Computed values

* MoSTe, sheet: PBE (remark: doubtful) ionization potential 4.4 eV